According to MACE-MPA-0 (machine-learned potential), TiNbNiSi3 (Amm2) has an atomic volume of 14.2 Å3/atom.